We ran PBE on VMoW$_2$S$_8$ (Pmm2, orthorhombic) and found that its average DOS within approximately ±0.4 eV of the Fermi level is 0.243 states/eV per atom.
We ran PBE on a V$_{Li}$[0] center in metallic lithium (Im-3m, cubic) (54-atom supercell) and found that its average DOS within approximately ±0.4 eV of the Fermi level is 0.486 states/eV per atom.
When SnSi$_7$ (P3m1, trigonal) is calculated with vdW-DF-cx, the average DOS within approximately ±0.4 eV of the Fermi level is 0.090 states/eV per atom.
When Hg$_2$Sr$_3$ (P4/mbm, tetragonal) is calculated with PBE, the average DOS within approximately ±0.4 eV of the Fermi level is 0.866 states/eV per atom.
We ran PBEsol on WMoSi4 (Imma) and found that its average DOS within approximately ±0.4 eV of the Fermi level is 0.120 states/eV per atom.
When La$_4$Sr$_3$ (Cm, monoclinic) is calculated with MS2, the average DOS within approximately ±0.4 eV of the Fermi level is 1.500 states/eV per atom.
We ran PBE+D3 on B2 MgTl (Pm-3m) and found that its average DOS within approximately ±0.4 eV of the Fermi level is 0.413 states/eV per atom.
When Ir$_3$PdSi$_4$ (Pm, monoclinic) is calculated with r2SCAN, the average DOS within approximately ±0.4 eV of the Fermi level is 0.211 states/eV per atom.
We ran LDA on MoNb$_2$N$_3$ (P-6m2, hexagonal) and found that its average DOS within approximately ±0.4 eV of the Fermi level is 0.313 states/eV per atom.
When a Mn$_{Al}$ center in CuCoAl$_2$ (P4/mmm, tetragonal) (25% Mn doping) is calculated with r2SCAN, the average DOS within approximately ±0.4 eV of the Fermi level is 0.331 states/eV per atom, the spin polarisation of the electronic states near the Fermi level is -1.84 %, the net μ$_{spin}$ per cell is 5.797 Bohr magnetons and the largest on-site spin moment is 3.635 Bohr magnetons.
When a neutral O interstitial in PdNi3Si4 (P21/m) (32-atom cell) is calculated with r2SCAN, the average DOS within approximately ±0.4 eV of the Fermi level is 0.300 states/eV per atom.
We ran PBEsol on Ru substituting for Co (site 6 of 10) in FeCo5 (Cm) (3.33% Ru) and found that its average DOS within approximately ±0.4 eV of the Fermi level is 1.284 states/eV per atom, its spin polarisation of the electronic states near the Fermi level is -16.58 %, its net μ$_{spin}$ per cell is 56.95 Bohr magnetons and its largest on-site spin moment is 2.334 Bohr magnetons.
We ran PBEsol on Pt8In2As (P4/mmm) and found that its average DOS within approximately ±0.4 eV of the Fermi level is 0.467 states/eV per atom.
When In$_4$AgCo$_6$Pd (Pmm2, orthorhombic) is calculated with PBE, the average DOS within approximately ±0.4 eV of the Fermi level is 1.083 states/eV per atom, the spin polarisation of the electronic states near the Fermi level is -52.59 % and the largest on-site spin moment is 1.567 Bohr magnetons.
When a Pb$_{Ta}$ center in TaScC$_2$ (R-3m, rhombohedral) (1 out of 7) is calculated with PBEsol, the average DOS within approximately ±0.4 eV of the Fermi level is 0.243 states/eV per atom.
When an In$_{Ge}$ center in Pd$_2$GeSi (Pmn2$_1$, orthorhombic) (12.5% In doping) is calculated with rev-vdW-DF2, the average DOS within approximately ±0.4 eV of the Fermi level is 0.278 states/eV per atom.